Calculated properties

We ran transition-state theory on rev-vdW-DF2//r²SCAN+rVV10 on the etch step (*Si)(*SiH)2SiH + HCl(g) → (*Si)(*SiH)2SiCl + H2(g) (HCl replacing H) on Si(110) with a single hydrogen atom chemisorbed on each first-layer silicon atom (1.25 nm² supercell) (remark: r2SCAN+rVV10 missed its lab check on barriers) and found that its log₁₀[r(1 Torr, 25 °C)/s⁻¹] for reaction from the gas phase (r per free site) is -15.7, its log₁₀[r(1 Torr, 250 °C)/s⁻¹] for reaction from the gas phase (r per free site) is -7.4, its log₁₀[r(1 Torr, 600 °C)/s⁻¹] for reaction from the gas phase (r per free site) is -2.9 and its log₁₀[k(25 °C)/s⁻¹] for reaction from the adsorbed complex is -8.9.

We ran optB88-vdW//rev-vdW-DF2 on the reaction Rh(acac)3* + H* → Rh(acac)2* + Hacac* on Rh(211) (Hacac: acetylacetone (enol), acac: acetylacetonate) (remark: the same calculation in rev-vdW-DF2 missed its lab check; the saddle is only one stage's, and another may be higher; DFT didn't follow the whole path) and found that its reaction barrier referenced to the separately adsorbed reactants is 1.59 eV.

We ran scalar-relativistic r²SCAN on the isolated neutral In–Os diatomic system (sign convention: + for a positive Os end, state: lowest found) and found that its dipole moment at a separation of 1.5 Å is 0.65 D, its dipole moment at a separation of 1.6 Å is -0.25 D, its dipole moment at a separation of 1.8 Å is -0.09 D, its dipole moment at a separation of 2 Å is -0.25 D, its dipole moment at a separation of 2.2 Å is 0.19 D and its dipole moment at a separation of 2.4 Å is 0.08 D.

We ran DFT-r2SCAN on an O atom (bonded to 3 In and 1 Zn; 3.15 Å from the defect) at interstitial H (charge -1; as H on metal; nearest metals In at 1.8 Å, In at 2.0 Å, Ga at 2.1 Å, In at 2.6 Å and In at 3.5 Å) in non-crystalline In–Ga–Zn oxide with [In]:[Ga]:[Zn] = 4:2:3 (remark: not checked against measurements; a learned potential made the glass; usually not the lowest form at this charge; without the cell's charged background, about 0.2 eV higher per unit of positive charge; with the core hole its sign may differ) and found that its O 1s XPS binding energy shift (initial-state approximation) referenced to the mean of all O sites in the defect-free film is 0.01 eV and its initial-state ΔBE(O 1s) vs. the same atom without the defect is -0.19 eV.

We ran ωB97M-V/SMD//B3LYP-D4 on Si–N bond cleavage by OH⁻ at Si(NH2)2-NH in the Si(NH2)2NH(SiH2NH) ring (silicon nitride cluster model) in aqueous solution (3 additional explicit water molecules, 1 M etchant, associative mechanism) (remark: this method missed its lab check; ωB97M-V's Si-N barriers are far below those from measured etch rates) and found that its Gibbs free energy barrier at 25 °C (largest rise from the reactants or any preceding minimum) is 55.1 kJ/mol, its log10 of the per-bond transition state theory rate in s⁻¹ at 25 °C in 1 M etchant is 3.1 and its log_10 of the per-bond second-order Eyring rate constant (M⁻¹ s⁻¹) at 25 °C in the dilute limit is 3.1.

When a periodic (110) heterostructure of rutile-structured TiO2 and SiO2 (3 and 1 cation planes in turn, stress-free, space group Pmma, the ideal rutile cell's axes a ≤ b) is calculated with DFT-PBEsol (remark: the same calculation in r2SCAN+rVV10 missed its lab check; functionals give different space groups; undoped rutile TiO2 comes out much too soft), the polar soft-mode frequency ωSM along a is 109 cm-1, the soft-mode frequency (E ∥ b) is 109 cm-1, the soft-mode frequency along the c axis is 27 cm-1, the relative weight of the soft mode in the phonon part of the permittivity (E ∥ a) is 0.12, the relative weight of the soft mode in the phonon part of the permittivity (E ∥ b) is 0.12 and the c-axis soft-mode contribution normalized to the c-axis ionic dielectric constant is 0.91.

We ran scalar-relativistic PBE0 on an isolated pair of neutral H and Y atoms (lowest electronic state found, spin-unrestricted) (remark: unlike r2SCAN's) and found that its number of unpaired electrons (nα − nβ) at r = 0.125 Å is 2, its number of unpaired electrons (nα − nβ) at r = 0.15 Å is 2, its number of unpaired electrons (nα − nβ) at r = 0.2 Å is 2, its number of unpaired electrons (nα − nβ) at r = 0.25 Å is 2, its number of unpaired electrons (nα − nβ) at r = 0.3 Å is 2 and its number of unpaired electrons (nα − nβ) at r = 0.5 Å is 0.00.

We ran DFT (LDA) on a bilayer of α-In2Se3-type Ga2S3 (fourfold side down) on α-In2Se3-type Ga2S3 (fourfold side up) in AcBbA AcCbA stacking (stacking listed bottom to top, anions in uppercase) (remark: not checked against measurements) and found that its energy relative to AcBbA BaAcB stacking is 54.47 meV per unit cell and its vertical distance between the nearest atomic planes of adjacent layers is 3.764 angstrom.

When Zn_i in trigonal Te is calculated with DFT-HSE06, the distance between Zn and its nearest neighbor Te in the +2 charge state is 2.61 angstrom and the distance between Zn and its nearest neighbor Te in the 0 charge state is 2.55 angstrom.

We ran B3LYP-D4/C-PCM on the first transition state in the aqueous cleavage of the Si-O bond of Si(OH)-O at a corner of the cube Si8O12, whose other corners bear H (a cluster model of SiO2) by H3PO4 (3 further explicit waters, etchant at 1 mol/L, associative path; at this point: Si-O forms) and found that its interatomic distance r(Si-O) for the bond to the departing group is 1.693 angstrom, its magnitude of the unstable-mode frequency is 88 cm-1, its Si-O distance (forming bond) is 2.123 angstrom and its angle between the forming bond and the leaving-group bond is 175 degrees.

When gaseous GeMe2Cl2 (name: dichlorodimethylgermane) is calculated with ωB97X-D3(BJ), the zero-point energy EZP is 2.095 eV.

We ran RPBE//r²SCAN+rVV10 on the reaction 1/2 O2(g) → O(surface) on O-adsorbed Ge(100) (θ = 12.5 O/nm², clean starting surface: p(2×2), buckled dimers) (surface unit cell of 1.28 nm²) (remark: r2SCAN+rVV10 missed its lab check on metals; a rebuilt layer, which a real surface needn't reach) and found that its cumulative average reaction energy up to this coverage, starting from zero is -2.32 eV and its average reaction energy from 9.4 per nm² to this coverage is -2.16 eV.

We ran DFT (LDA) on SrTiO3 perovskite ((110) film clamped to the lattice of SrMoO3, space group Cc, pseudocubic axes a ≤ b) (remark: the same calculation in r2SCAN+rVV10 missed its lab check; the cell is polar, so this may be a frozen ferroelectric's response; r2SCAN+rVV10 missed a lab check of how strain shifts anatase's soft mode; omits the quantum motion that keeps real SrTiO3 non-polar) and found that its polar soft-mode frequency ωSM along a is 72 cm-1, its soft-mode frequency (E ∥ b) is 72 cm-1, its soft-mode frequency along the c axis is 29 cm-1, its relative weight of the soft mode in the phonon part of the permittivity (E ∥ a) is 0.63, its relative weight of the soft mode in the phonon part of the permittivity (E ∥ b) is 0.56 and its c-axis soft-mode contribution normalized to the c-axis ionic dielectric constant is 0.49.

When Al(N(CH3)2)2* + TiBr4* → Al(N(CH3)2)2Br* + TiBr3* on the Al-terminated γ-TiAl(110) surface is calculated with RPBE//rev-vdW-DF2 (remark: this method puts whole depositions too far uphill; may include the slab's own magnetism), the ΔE of reaction with adsorbates at infinite separation is 0.02 eV.

We ran r²SCAN + Landauer transport on the Σ83 (119)[1-10] symmetric tilt grain boundary in fcc Au (remark: this method missed its lab check; may include another fault beside the boundary; a lower structure may exist; may depend on the cell's size) and found that its AR is 0.144 fΩ m², its R̄ is 11.2 % and its Landauer conductance per unit area is 0.7767 ×10¹⁵ S/m².

When the gas-phase formation of Al(CH3O)(CH3)2 and HCl from Al(CH3)2Cl and CH3OH by protonolysis is calculated with ωB97X-D3(BJ), the entropy of reaction at 298 K and 1 bar is -15.6 J/(mol K) and the zero-point energy difference (products minus reactants) is -10.1 kJ/mol.